At the DFT (LDA) level, Ag<sub>3</sub>Al (11-20) (space group R-3m, No. 166) (5.8 Å thick film) shows an electron work function of 4.45 eV. At the DFT-r2SCAN level, CrW (110) (space group Pm-3m, No. 221) (4.2 Å thick film) shows an electron work function of 4.69 eV. According to DFT-HSE06, Ir<sub>3</sub>Sn<sub>2</sub>Ti<sub>2</sub> (11-20) (space group R3m, No. 160) (11.0 Å thick film) has an electron work function of 4.33 eV. According to r2SCAN+rVV10, the (11-20) surface of Mo2Ru3Ni (space group P3m1) (6.8 Å film) has an electron work function of 4.31 eV. According to DFT-HSE06, Ba<sub>2</sub>Cu<sub>4</sub>Zn<sub>5</sub> (001) (space group C2/m, No. 12) (12.4 Å thick film) has an electron work function of 2.92 eV. At the DFT-r2SCAN level, the (010) surface of MgPtPd4 (space group Cmmm) (17.4 Å film) shows an electron work function of 4.89 eV. According to DFT-r2SCAN, MgPd<sub>2</sub>Sc<sub>3</sub> (110) (space group P4/mmm, No. 123) (11.9 Å thick film) has an electron work function of 3.64 eV. At the DFT-PBEsol level, a (110) film of Y3Au2Zn (about 13 Å thick) shows an electron work function of 3.44 eV. At the HISS+SOC level, a (101) film of HfPt2 (about 13 Å thick ({301} on the underlying tetragonal axes), with Cu for the outermost Pt) shows an electron work function of 4.13 eV. At the DFT-r2SCAN level, a (11-20) film of IrB (about 14 Å thick) shows an electron work function of 5.39 eV. According to DFT-r2SCAN, Ga<sub>2</sub>LaPdRh (100) (space group P4/nmm, No. 129) (6.5 Å thick film) has an electron work function of 3.80 eV. According to DFT-HSE06, the (0001) surface of MoGe2 (space group P6222) (6.7 Å film) has an electron work function of 4.27 eV. According to DFT-PBEsol, Ag<sub>3</sub>La<sub>4</sub>Sn (100) (space group I4/mmm, No. 139) (8.1 Å thick film) has an electron work function of 3.20 eV. At the r2SCAN+rVV10 level, the (101) surface of Co2Fe (space group I4/mcm) (8.6 Å film) shows an electron work function of 4.13 eV. At the DFT-r2SCAN level, the (010) surface of La6Ru2Zn (space group C2/m) (10.5 Å film) shows an electron work function of 2.91 eV. At the DFT-HSE06 level, InLaMgZn<sub>2</sub> (100) (space group I-4m2, No. 119) (6.6 Å thick film) shows an electron work function of 3.63 eV. According to vdW-DF3-opt2, an iodine atom occupying a selenium lattice site (3-fold site) in a sheet of HfSe<sub>3</sub> (hafnium triselenide) (1 of 48 replaced) has an electron work function of 5.42 eV. At the r2SCAN+rVV10 level, FePt<sub>2</sub>Zr<sub>5</sub> (010) (space group Pbam, No. 55) (10.3 Å thick film) shows an electron work function of 3.61 eV. At the DFT-r2SCAN level, a (11-20)-oriented slab of C<sub>2</sub>Ta<sub>2</sub>V (roughly 9 angstroms thick, using the ordered phase's crystallographic axes, outermost tantalum atoms replaced by titanium) shows an electron work function of 3.25 eV. According to DFT-PBEsol, Ag<sub>3</sub>ScZn<sub>2</sub> (10-10) (space group P6<sub>3</sub>/mmc, No. 194) (7.7 Å thick film) has an electron work function of 4.38 eV. At the r2SCAN+SOC level, the (100) surface of AuSnBi2 (space group Pmmn) (7.8 Å film) shows an electron work function of 4.17 eV. According to DFT-PBEsol, AgTe<sub>8</sub>V<sub>4</sub> (001) (space group F-43m, No. 216) (5.4 Å thick film) has an electron work function of 4.77 eV. According to DFT-HSE06, a (100)-oriented slab of InPt<sub>2</sub>Ti<sub>2</sub> (roughly 7 angstroms thick, using the ordered phase's crystallographic axes, outermost platinum atoms replaced by gold) has an electron work function of 4.48 eV. At the HISS level, a (101)-oriented slab of Mn<sub>2</sub>Ta<sub>3</sub>W (approx. thickness: 12 Å, orientation: {310} (parent cubic basis)) (remark: doubtful: the result may owe much to the strain of another method's geometry) shows an electron work function of 4.20 eV. According to HSE12s, Cu<sub>2</sub>Pt<sub>2</sub>Y (100) (space group I4/mmm, No. 139) (3.7 Å thick film) has an electron work function of 4.08 eV. According to r2SCAN+SOC, the (101̄0) surface plane of V₂GaC MAX phase (12.6 Å thin film) has an electron work function of 4.01 eV. At the DFT (LDA) level, Ag<sub>2</sub>FeLa<sub>5</sub> (100) (space group Pbam, No. 55) (9.1 Å thick film) shows an electron work function of 2.96 eV. At the DFT-PBEsol level, the (11-20) surface of corundum-type Ti2O3 (space group R-3c) (7.6 Å film) shows an electron work function of 3.80 eV. As measured, Ti2O3 (R-3c) has a work function of 3.9 eV (single crystal, (10-12) face, UHV cleaved). At the r2SCAN+SOC level, IrN<sub>2</sub>Sr<sub>2</sub> (001) (space group I4/mmm, No. 139) (18.6 Å thick film) shows an electron work function of 1.47 eV. According to DFT-HSE06, the (0001) surface of ZrZn3 (space group P63/mmc) (4.3 Å film) has an electron work function of 4.37 eV. At the DFT-PBEsol level, the (100) surface of MoAl4 (space group I4/m) (9.8 Å film) shows an electron work function of 4.57 eV. According to mBEEF, Co<sub>2</sub>Sc<sub>3</sub>Zn (101) (space group P4/mmm, No. 123) (8.9 Å thick film) has an electron work function of 3.49 eV.